[DFT-r2SCAN] wurtzite aluminum nitride in P63mc, hafnium on the aluminum site paired with carbon on the nitrogen site, in its lowest form at each charge (remark: not checked against measurements): lowest principal elastic dipole moment at charge 0 (positive sign: defect expands the lattice) = 8.7 eV, intermediate eigenvalue of the elastic dipole tensor in charge state 0 (positive for lattice expansion) = 17.8 eV, largest eigenvalue of the defect force-dipole tensor at charge 0 (positive when the defect expands the lattice) = 17.8 eV
[r2SCAN+rVV10] (101) surface of α-cristobalite SiO2 with 4.9 Q³ silanols/nm², band of the Si-O stretch of OH bonded to Si (mixed with the bend of OH bonded to Si; motion of the slab's own bonds; 8 modes per cell) at the reacting site after the step O-SiMe3* + AlCl3 → O-AlCl2* + SiMe3Cl (earlier: SiMe3(NMe2) binds at O-H and loses NMe2 as HNMe2), 1.6 nm² cell (remark: such values missed their lab check in r2SCAN+rVV10; the product may have lower forms): harmonic wave number of the lowest-energy mode in the band = 897 cm^-1, harmonic vibrational frequency of the band's highest mode = 988 cm^-1
[r2SCAN+rVV10] α-In2Se3-type monolayer of Al2S2Se (S-Al-Se-Al-S from the bottom), uniform polarization reversal at fixed lattice, starting with the fourfold metal below and sixfold above, s is the path length over all atoms (remark: not checked against measurements): out-of-plane offset of the central anion from the metals' mean height, positive upward, at s = 2.02 Å = 0.06 Å, out-of-plane offset of the central anion from the metals' mean height, positive upward, at s = 2.32 Å = 0.00 Å
[HISS] interstitial O in amorphous In-Zn oxide (In:Zn = 1:5), Fermi level at the conduction band minimum, against ½O2 (remark: a learned potential made the glass; not checked against measurements, and a related check on crystals missed): standard deviation of the defect formation energy across sites (q = -2) = 0.44 eV
[r2SCAN+rVV10 on r2SCAN geometries] reconstructed bare monoclinic HfO2(001) with O then replaced by 2 F at 2.8 per nm², recoil ejection of HfF from the surface, kick along the outward normal to the group HfF as a whole with ligands that it shared with its neighbours, which has 4 Hf-O, 1 Hf-F and 1 F-Hf bonds to the surface and whose Hf lies 1.21 Å below the highest atom, 1.06 nm² cell at 0 K (remark: not checked against measurements): unrelaxed binding energy of HfF (cost of removal as a neutral unit, all atoms fixed) = 20.62 eV
[r2SCAN on HSE06 geometries] h-boron nitride, beryllium on the boron site paired with beryllium on the boron site, at the measured lattice, charge -1, spin 1/2, about C2 symmetry, nucleus: N with 2 B at 1.41 Å and 1 Be at 1.56 Å, 2.59 Å from the atom with the most spin, mean of 2 alike: ¹⁴N NQCC = -1.88 MHz, atomic spin population (Voronoi partitioning) = 0.057 electrons
[HSE06 on r2SCAN geometries] amorphous ternary oxide containing indium and gallium in a mole ratio of 1 to 2, In atom (bonded to 6 O; 2.88 Å from the defect) at interstitial H (charge +1; as a hydroxyl; nearest metals Ga at 2.3 Å, In at 2.4 Å, In at 2.6 Å, Ga at 2.7 Å and In at 2.9 Å) (remark: such values missed their lab check, which had only other elements; a learned potential made the glass): nuclear quadrupole interaction constant C_Q(¹¹⁵In) = -110 MHz
[optB86b-vdW on r2SCAN geometries] Ni3Si in Pm-3m, V on Si's site, rich limits set by the pure elements or spontaneous vacancies, ignoring other compounds (remark: not checked against measurements): defect formation energy of dissolved V, Ni-rich chemical potentials, bulk V reference = -0.94 eV, defect formation energy of dissolved V, Si-rich chemical potentials, bulk V reference = 0.86 eV
[r2SCAN+rVV10//rev-vdW-DF2] Hf(CH3)2Cp adsorbed on Hf/N-terminated HfN(100) (remark: the same calculation in rev-vdW-DF2 missed its lab check): formation energy w.r.t. Hf(s) + CH4(g) + H2(g) = 4.37 eV
[DFT-HSE06] monoclinic gallium oxide, chlorine on the oxygen site paired with carbon on the oxygen site, charge 0, spin 1/2, on the O site with 3 Ga at a mean 1.91 Å and the O site with 4 Ga at a mean 2.01 Å, about Cs symmetry, nucleus: O with 3 Ga at 1.83 to 1.96 Å, 2.85 Å from the atom with the most spin, mean of 2 alike (remark: this charge is never the stable one): p contribution to the site's PAW-sphere spin magnetisation = 0.019 electrons
[rev-vdW-DF2] atomic H adsorbed on Ni/Si-terminated NiSi(111) precovered with 1.9 Me-amd per nm², 1.54 nm² cell, Me-amd: N,N'-dimethylacetamidinate (remark: the search may have missed a lower arrangement of the layer): minimum adsorbate–surface H–Si distance = 1.51 Å
[G0W0@ωB97X-D3(BJ)//ωB97X-D3(BJ)] gaseous (COF)2, name: oxalyl fluoride (remark: not checked against measurements): electron binding energy of occupied level 11, numbered downward from the highest with degenerate levels taken together = 20.8 eV, electron binding energy of occupied level 12, numbered downward from the highest with degenerate levels taken together = 22.1 eV, electron binding energy of occupied level 13, numbered downward from the highest with degenerate levels taken together = 24.7 eV, electron binding energy of occupied level 14, numbered downward from the highest with degenerate levels taken together = 34.8 eV, electron binding energy of occupied level 15, numbered downward from the highest with degenerate levels taken together = 40.2 eV